Calculated properties

| compound | space group | system | method | remark | theoretical Eg [eV] |
|---|---|---|---|---|---|
| Pb2CdSnSe4 | R3m | (11-20) surface, 10.5 Å film | HSE12 | - | 1.23 |
| GaAlBP3 | Imm2 | - | GGA-PBEsol | doubtful: it relaxed to a cell whose proportions differ from the given one's by over 8% | 0.64 |